1. tetragonal Ag2 Ge1 Mn1 Te4 [I-42m]: r2SCAN meta-GGA energy of the cheapest swap of two unlike atoms 0.05 eV